[DFT (LDA)] RbInPo (Cmcm), (110) surface, 8.9 Å film: IP = 4.18 eV
[r2SCAN+SOC] LaVO4 (I41/a), (001) surface, 14.8 Å film: IP = 7.09 eV
[r2SCAN+rVV10] Sc₂Ga₃AlN₆ (Cmmm), (010)-oriented surface, 12.8 Å thick film: IP = 3.96 eV
[DFT-HSE06] CuMnBiSe₃ (P2₁/m), (010)-oriented surface, 5.9 Å thick film (remark: not the ground state): IP = 4.81 eV
[DFT-PBEsol] In₂S₂Se (C2/c), (001)-oriented surface, 6.0 Å thick film: IP = 5.74 eV
[HSE12] As2O3, neutral O vacancy (site 1 of 3) in a sheet, 20-atom cell: IP = 6.13 eV
[vdW-DF3-opt2] Cu₂O (Cmcm), (100)-oriented surface, 5.5 Å thick film: IP = 5.00 eV [experiment: Cu2O (Pn-3m): ionisation energy 5.15 eV (photoemission threshold)]
[DFT-PBEsol] BaYb₂NiO₅ (Immm), (100)-oriented surface, 7.4 Å thick film (remark: doubtful: the cells may be in different spin or electronic states, so their differences needn't come from the stated change; 4f levels left out): IP = 3.40 eV
[DFT-r2SCAN] Na₂HgSnSe₄ (I4̄), (100)-oriented surface, 10.1 Å thick film: IP = 5.52 eV
[DFT-r2SCAN] CdAlAsSe (R3m), (112̄0)-oriented surface, 4.1 Å thick film: IP = 5.98 eV
[DFT-HSE06] BaV₂CoO₈ (P3̄), (101̄0)-oriented surface, 13.4 Å thick film: IP = 8.40 eV
[DFT-r2SCAN] Zn₂GeTe₄ (I4̄2m), (101)-oriented surface, 10.6 Å thick film: IP = 5.40 eV
[DFT-HSE06] InGa₃BP₅ (R3m), (112̄0)-oriented surface, 5.7 Å thick film (remark: doubtful: the cells may differ in a second way, such as a distortion that only some of them made, so their differences needn't come from the stated change): IP = 5.31 eV
[DFT-HSE06] dittmarite-type KH₂NiPO₅, (100)-oriented surface, 11.0 Å thick film: IP = 6.69 eV
[SCAN+rVV10] ScGeBiTe4, sheet (remark: doubtful): IP = 6.03 eV
[DFT-PBEsol] Rb₂NaAs (P6₃/mmc), (101̄0)-oriented surface, 9.3 Å thick film: IP = 2.29 eV